Q: What does transition-state theory on rev-vdW-DF2//r²SCAN+rVV10 give for the reaction Si3H8(g) + H* → SiH3* + Si2H6(g) (exchange with a surface group; the molecule's Si atom gives one of its own H atoms to the leaving group, and takes the surface's) at a surface Si atom on H-covered Si(001)-2×1, strained by −1.5% in its plane (2.29 nm² cell) (remark: not checked against measurements; a higher saddle may lie on the way)?
A: The log10 of the reaction rate per free site in s⁻¹ from the gas at 1 Torr and 400 °C is -9.1, the log10 of the reaction rate per free site in s⁻¹ from the gas at 1 Torr and 600 °C is -6.7, the log10 of the reaction rate per free site in s⁻¹ from the gas at 1 Torr and 800 °C is -5.1, the log10 of the reaction rate per free site in s⁻¹ from the gas at 1 Torr and 1000 °C is -4.0, the base-10 logarithm of the rate constant (s⁻¹) at 400 °C, with the adsorbed state as the initial state is 0.0 and the base-10 logarithm of the rate constant (s⁻¹) at 600 °C, with the adsorbed state as the initial state is 3.0.

Q: What does transition-state theory on HSE06-D3(BJ)//r²SCAN+rVV10 with a CCSD(T) cluster correction give for the etch step (*O)3TiF + HCl(g) → (*O)2TiClF···*OH (HCl adding across the Ti-O back bond; Ti in place of the reacting Si atom) on α-cristobalite SiO$_2$(101) at a single-silanol coverage of 4.9 groups/nm² (1.63 nm² cell) (remark: r2SCAN+rVV10 missed its lab check on barriers)?
A: The log10 of the reaction rate per free site in s⁻¹ from the gas phase at 1 Torr and 25 °C is -1.6, the log10 of the reaction rate per free site in s⁻¹ from the gas phase at 1 Torr and 250 °C is 0.2, the log10 of the reaction rate per free site in s⁻¹ from the gas phase at 1 Torr and 600 °C is 1.3, the log10 of the forward rate constant (s⁻¹) at 25 °C, starting from the adsorbed reactant is 0.8, the log10 of the forward rate constant (s⁻¹) at 250 °C, starting from the adsorbed reactant is 5.7 and the log10 of the forward rate constant (s⁻¹) at 600 °C, starting from the adsorbed reactant is 8.3.